DFT results

Task: estimate the r2SCAN+rVV10 result for the band of the O-H stretch of weakly hydrogen-bonded OH bonded to Si (one mode per cell) at the reacting site before the step O-H* + O-Ru(EtCp)* → (O)2Ru* + EtCpH (earlier: Ru(EtCp)(dmpd) binds at O-H and loses dmpd as Hdmpd; dmpd = 2,4-dimethylpentadienyl) on amorphous SiO2 with 4.1 OH per nm² (1.5 nm² cell) (remark: one small patch, and a learned potential made the glass).
Answer: mean length of the stretching bonds 0.966 Å, Cartesian force constant between the bond's two atoms (along the bond) 47.5 eV/Å² and hydrogen-bond length from H to O 2.28 Å